Crystal & Symmetry & System & Functional & Volume [Å³/atom] \\
\hline
As1 Ca1 Cu4 Sb1 & Cmmm & P = 12 GPa & PBEsol & 14.8 \\